1. WS3 [Pm-3m]: LDA (remark: doubtful: it includes the strain energy of another functional's geometry) energy relative to the P4/nmm phase 27.24 meV/atom